{"compound": "cubic Co6Hf2B(111) slab", "space_group": "Fm-3m, cubic", "system": "17.2 Å film", "method": "N12", "net moment [μB per atom]": 0.33}
{"compound": "rhombohedral InLi2RbCl6", "space_group": "R-3, rhombohedral", "method": "HSEsol+SOC", "mean electron mass [electron masses]": 0.73}
{"compound": "orthorhombic Ti2ZrGeO8(010) slab", "space_group": "Cmm2, orthorhombic", "system": "9.9 Å film", "method": "HSE06", "mean distance to the nearest neighbour [Å]": 1.882, "distance between the film's outermost nuclei [Å]": 8.947, "shortest distance between two atoms [Å]": 1.787}
{"compound": "CuMg5", "system": "(10-10) film, about 9 Å thick ({11-20} on the underlying hexagonal axes), with Ag for the outermost Mg", "method": "TM", "density of states within about 0.2 eV of the Fermi level [states/eV per atom]": 0.374}
{"compound": "trigonal TaB2", "space_group": "P-3m1, trigonal", "system": "Mg dopant on a Ta site (Mg(Ta)), 1 in 18", "method": "PBEsol", "substitution energy [eV]": 0.64}
{"compound": "fcc Al", "system": "substitutional Ta (Ta(Al)), 1.85% Ta", "method": "PBEsol", "remark": "doubtful: the k-mesh, or the interpolation on it, may be too coarse", "density of states within about 0.4 eV of the Fermi level [states/eV per atom]": 0.380}
{"compound": "hexagonal CuSc6Te2", "space_group": "P-62m, hexagonal", "method": "r²SCAN", "lattice constant a [Å]": 7.768, "lattice constant c [Å]": 3.776}
{"compound": "Ti4CuGaN2", "space_group": "P-6m2", "method": "WC", "density of states within about 0.4 eV of the Fermi level [states/eV per atom]": 0.574}
{"compound": "tetragonal Pt5YAs", "space_group": "P4/mmm, tetragonal", "system": "neutral Pt-site vacancy (V(Pt)) (10-fold site), 28-atom cell", "method": "SCAN+rVV10", "density of states within about 0.4 eV of the Fermi level [states/eV per atom]": 0.281}
{"compound": "orthorhombic InLa2", "space_group": "Pnma, orthorhombic", "method": "HSE06", "density of states within about 0.4 eV of the Fermi level [states/eV per atom]": 0.873}
{"compound": "tetragonal Sn3Ni12Sb", "space_group": "P4/mmm, tetragonal", "system": "Mn dopant on a Ni site (Mn(Ni)) (site 2 of 5), 8.33% Mn", "method": "r²SCAN", "density of states within about 0.4 eV of the Fermi level [states/eV per atom]": 0.660, "spin polarisation near the Fermi level [%]": 0.58, "net spin moment of the cell [μB]": 3.042, "largest spin moment on one atom [μB]": 3.459}
{"compound": "trigonal VCrRbCl6(11-20) slab", "space_group": "P312, trigonal", "system": "9.3 Å film", "method": "LDA", "net moment [μB per atom]": 0.67}
{"compound": "In3GaAs4", "space_group": "Amm2", "system": "Ge substituting for In (site 2 of 4), 1 in 12", "method": "LDA", "remark": "doubtful: it includes the strain energy of another functional's geometry", "substitution energy [eV]": 0.90}
{"compound": "orthorhombic Ta2O5", "space_group": "Cmmm, orthorhombic", "system": "H dopant on an O site (H(O)) (site 3 of 3), 5% H", "method": "r²SCAN", "computed widest gap near the Fermi level [eV]": 2.859, "computed gap between filled and empty levels [eV]": 0.000, "expt.": "undoped Ta2O5 (phase not stated): band gap = 4.1 eV (approximate value)"}
{"compound": "cubic AlCuCo", "space_group": "F-43m, cubic", "system": "Zn dopant on a Cu site (Zn(Cu)), 1 in 8", "method": "LDA", "remark": "doubtful", "net spin moment of the cell [μB]": 0.000}
{"compound": "tetragonal AgYLaCa(110) slab", "space_group": "P4mm, tetragonal", "system": "10.2 Å film", "method": "optB88-vdW", "remark": "doubtful: it includes the strain energy of another functional's geometry", "surface energy [J/m²]": 0.83}
{"compound": "tetragonal CoCr2B2(101) slab", "space_group": "P4/mbm, tetragonal", "system": "9.1 Å film", "method": "PBEsol", "remark": "doubtful", "density of states within about 0.2 eV of the Fermi level [states/eV per atom]": 0.961, "spin polarisation near the Fermi level [%]": -17.32, "largest spin moment on one atom [μB]": 1.956}
{"compound": "Sn5S8Se2", "space_group": "P-3m1", "system": "neutral S-on-Se antisite, 45-atom cell", "method": "r2SCAN+D3(BJ)", "mean outward shift of the defect site's first shell of neighbours [Å]": -0.032, "largest shift of a host atom [Å]": 0.041}
{"compound": "orthorhombic Al2Ga2PSb2As", "space_group": "Pmm2, orthorhombic", "method": "HSE06", "computed band gap [eV]": 0.88}
{"compound": "monoclinic Al2GaInO6(001) slab", "space_group": "C2/c, monoclinic", "system": "10.4 Å film", "method": "rMS-RPBEl", "electron affinity [eV]": 4.71}
{"compound": "Y2Sc4Sn3O2", "space_group": "I4/mmm", "method": "MACE-MPA-0 (machine-learned potential)", "lowest optical phonon at the zone centre (negative if imaginary) [cm⁻¹]": 61.26}
{"compound": "hexagonal SnFe3Hf2(10-10) slab", "space_group": "P63/mmc, hexagonal", "system": "4.4 Å film", "method": "PBEsol", "mean distance to the nearest neighbour [Å]": 2.409, "distance between the film's outermost nuclei [Å]": 3.248, "shortest distance between two atoms [Å]": 2.145}
{"compound": "SmSF", "space_group": "P4/nmm", "system": "(100) surface, 3.9 Å film", "method": "PBEsol", "density of states within about 0.2 eV of the Fermi level [states/eV per atom]": 2.547, "spin polarisation near the Fermi level [%]": 100, "largest spin moment on one atom [μB]": 5.109}
{"compound": "orthorhombic Ru2YCP(100) slab", "space_group": "Cmcm, orthorhombic", "system": "3.7 Å film", "method": "optB88-vdW", "density of states within about 0.2 eV of the Fermi level [states/eV per atom]": 0.502}